Simulation summary

We ran PBEsol on HSE06 geometries on an O vacancy (charge +2; 0.6 Å into the amorphous SiO2 from the interface; nearest its centre are Si at 1.9 Å, O at 2.1 Å and Si at 2.2 Å) in a stack of SiO2 film on (11-20)-oriented 4H-SiC (remark: atoms' shifts narrowly missed their lab check; one small model of the interface) and found that its initial-state Si 2p binding energy shift due to the defect, for a single atom 1.9 Å from the defect centre is 1.62 eV, its initial-state O 1s binding energy shift due to the defect, for a single atom 2.1 Å from the defect centre is 2.16 eV, its initial-state Si 2p binding energy shift due to the defect, for a single atom 2.2 Å from the defect centre is 1.90 eV, its initial-state C 1s binding energy shift due to the defect, for a single atom 2.6 Å from the defect centre is 1.66 eV, its initial-state O 1s binding energy shift due to the defect, for a single atom 2.6 Å from the defect centre is 1.82 eV and its initial-state O 1s binding energy shift due to the defect, for a single atom 2.8 Å from the defect centre is 1.02 eV.
We ran PBEsol on HSE06 geometries on an O vacancy with added 2 F (charge 0; 0.1 Å into the amorphous SiO2 from the interface; nearest its centre are F at 1.1 Å, F at 1.4 Å and Si at 2.0 Å) in a stack of monoclinic HfO2(001) on amorphous SiO2 (remark: atoms' shifts narrowly missed their lab check; one small model of the interface; atoms move off their sites) and found that its initial-state Si 2p binding energy shift due to the defect, for a single atom 2.0 Å from the defect centre is 0.48 eV, its initial-state O 1s binding energy shift due to the defect, for a single atom 2.3 Å from the defect centre is 0.32 eV, its initial-state Hf 4f binding energy shift due to the defect, for a single atom 2.5 Å from the defect centre is 0.02 eV, its initial-state Hf 4f binding energy shift due to the defect, for a single atom 2.6 Å from the defect centre is 0.35 eV, its initial-state O 1s binding energy shift due to the defect, for a single atom 2.6 Å from the defect centre is 1.37 eV and its initial-state O 1s binding energy shift due to the defect, for a single atom 2.7 Å from the defect centre is -0.02 eV.
When a regular Si-Si bond with added NH (charge 0; 1.2 Å into the Si from the interface; nearest its centre are N at 0.2 Å, H at 1.1 Å and Si at 1.6 Å) in a stack of SiO2 on (001) silicon (model 3) is calculated with PBEsol on HSE06 geometries (remark: atoms' shifts narrowly missed their lab check; one small model of the interface), the initial-state Si 2p BE shift due to the defect for the atom with the lower of 2 distinct values 1.6 Å from its center is -0.07 eV, the defect-induced Si 2p core-level binding energy shift (initial-state approximation, single atom at 1.6 Å from the defect centre, higher-valued of 2 groups there) is 0.20 eV, the initial-state O 1s binding energy shift due to the defect, for a single atom 2.5 Å from the defect centre is 0.13 eV, the initial-state O 1s binding energy shift due to the defect, for a single atom 2.6 Å from the defect centre is -0.06 eV, the initial-state O 1s binding energy shift due to the defect, for a single atom 2.7 Å from the defect centre is -0.02 eV and the initial-state O 1s binding energy shift due to the defect, for a single atom 2.9 Å from the defect centre is 0.14 eV.
When interstitial H (charge +1; 4.9 Å into the amorphous SiO2 from the interface; nearest its centre are H at 0.0 Å, O at 1.0 Å and O at 1.6 Å) in a stack of SiO2/Si0.75Ge0.25(110) system with the in-plane lattice parameter fixed to that of Si is calculated with PBEsol on HSE06 geometries (remark: atoms' shifts narrowly missed their lab check; one small model of the interface), the initial-state Si 2p binding energy shift due to the defect, for a single atom 3.5 Å from the defect centre is 0.73 eV, the initial-state O 1s binding energy shift due to the defect, for a single atom 3.8 Å from the defect centre is 0.69 eV and the initial-state O 1s binding energy shift due to the defect, for a single atom 3.9 Å from the defect centre is 0.79 eV.